Ir(hfac)(CO)2* → Ir(hfac)(CO)* + CO* step on an iridium(111) surface precovered with 23.0 boron atoms per nm², 1.61 nm² cell, hfac: hexafluoroacetylacetonate
functional: harmonic transition-state theory on RPBE//rev-vdW-DF2
remark: the surface itself rearranges; the layer rearranges into a higher form than its reference, and a lower one may exist; the layer has a lower arrangement that the search missed; the search may have missed a lower arrangement of the layer; may be too fast, as any rise to the separated fragments isn't counted
log10 of the forward rate constant in s⁻¹ at 200 °C: 5.1
log10 of the forward rate constant in s⁻¹ at 300 °C: 6.7
log10 of the forward rate constant in s⁻¹ at 400 °C: 7.8

amorphous In-Ga oxide (In:Ga = 3:1), In atom (bonded to 6 O; 3.63 Å from the defect) at an O vacancy (charge 0; the missing O was bonded to 2 In and 2 Ga; nearest metals Ga at 1.5 Å, Ga at 1.7 Å, In at 2.5 Å, In at 2.7 Å and In at 3.6 Å)
functional: HSE06 on r2SCAN geometries
remark: such values missed their lab check, which had only other elements; a learned potential made the glass; the sign means little, as η is near 1
C_Q (e²qQ/h) of ¹¹⁵In: 130 MHz

amorphous In-Ga-Zn oxide (In:Ga:Zn = 5:1:3), O atom (neighbours Zn at 1.93 Å (which has 4 O), Zn at 1.97 Å (4 O), Zn at 1.98 Å (4 O), In at 2.40 Å (5 O); 3.06 Å from the defect) at an O vacancy (charge 0; the missing O was bonded to 3 In and 1 Zn; nearest metals Zn at 1.7 Å, In at 2.0 Å, In at 2.2 Å, In at 2.8 Å and Zn at 3.0 Å)
functional: LAK with a full core hole on r2SCAN geometries
remark: such values missed their lab check; a learned potential made the glass; it may ionize in a larger cell
O K-edge XAS onset shift vs. the same atom in the defect-free structure: -0.27 eV
defect-induced shift of the same atom's O K-edge absorption centroid: -0.01 eV

gaseous Cr(CO)4(CNMe), name: tetracarbonyl(methyl isocyanide)chromium
functional: ωB97M-V//ωB97X-D3(BJ)
Cr 3d character of the vertically ionized orbital: 72 %
O 2p character of the vertically ionized orbital: 13 %
C 2p character of the vertically ionized orbital: 9 %
√⟨r²⟩ of the orbital emptied upon vertical ionization: 1.6 Å

an extra Ni atom in amorphous HfAl2O5, charge -1, mean over cells' lowest sites
functional: r2SCAN
remark: this method missed its lab check; a learned potential made the glass
nearest-neighbor distance of Ni: 1.97 Å

Ag_3/β-Si3N4(10-10) with surface NH2 and NH densities of 4.5 and 4.5 nm⁻², respectively, without surface reaction
functional: PBEsol
remark: the same calculation in r2SCAN+rVV10 missed its lab check; may include a change of the surface itself
heaped or upright form energy, taken relative to the flat-lying form: 0.56 eV

S adatom on bare InP(110)
functional: rev-vdW-DF2
remark: not checked against measurements; probably depends on the cell's size
E_ads (vs. isolated atom, negative = bound): -3.354 eV

W (Im-3m), W-site Ir at the energy barrier top for 1/2[11-1] shear on (112)
functional: r2SCAN
net atomic charge of Ir from Bader analysis, site nearest the fault plane: -1.30 e
distance between iridium and its closest atom, for Ir on the site nearest the fault plane: 2.64 Å
Bader charge of Ir far from the fault: -1.32 e
distance between Ir and its closest neighboring atom, far from the fault: 2.768 Å
defect relaxation volume away from the fault, in the bulk-like region: -1.4 Å3